Simulation summary

* MnCo2Al [Fm-3m], Sc substituting for Co, 1 in 16: GGA-PBEsol DOS within ~0.4 eV of E_F 0.642 states/eV per atom, DOS spin polarization near E_F 62.23 %, total spin moment m_s of the cell 32.11 Bohr magnetons, largest on-site spin moment 2.631 Bohr magnetons
* RaPtBiO6 [P312], neutral Pt interstitial, 27-atom cell: r2SCAN meta-GGA DOS within ~0.4 eV of E_F 0.579 states/eV per atom
* Nb2W2S5Te3 [P3m1, no. 156], neutral Te-on-S antisite (site 5 of 5), 36-atom cell, chemical potentials of the pure elements: MS-PBEl (remark: doubtful: it includes the strain energy of another functional's geometry) formation enthalpy 0.83 eV
* AlBiS2 [R-3m], (11-20) surface, 5.2 Å film: r2SCAN meta-GGA surface formation energy 0.51 J/m^2
* PdNiSn [P21/m, no. 11], (100) face, 7.7 Å slab: SG4 work function 4.34 eV
* Cs2Ni3S4 [Fmmm]: DD-RSH-CAM theoretical E_g 3.96 eV
* La2Al4Sn3Si [Amm2, no. 38]: mBEEF average volume per atom 23.3 Å³/atom
* Ga2NAs [R3m, no. 160], neutral Ga vacancy defect (4-fold site), supercell of 28 atoms: r2SCAN meta-GGA maximum host-atom displacement Δr_max 0.452 Å